LuH2O2Cl (space group P21/m), (010)-oriented surface, 5.2 Å thick
functional: optB88-vdW
ionization energy: 7.4 eV

Pb2HgS3 (space group C2/m), (100) surface, 18.0 Å film
functional: r2SCAN+SOC
E_surf: 0.3 J m-2

NbRuNiAl (space group F-43m)
functional: r2SCAN meta-GGA
lattice parameter along the a axis: 6.079 Å

HfTa3N6 (space group P21/m), neutral Ta vacancy (site 3 of 3), 40-atom cell
functional: DFT (PBEsol)
density of states within about 0.4 eV of the Fermi energy: 0.134 states/eV per atom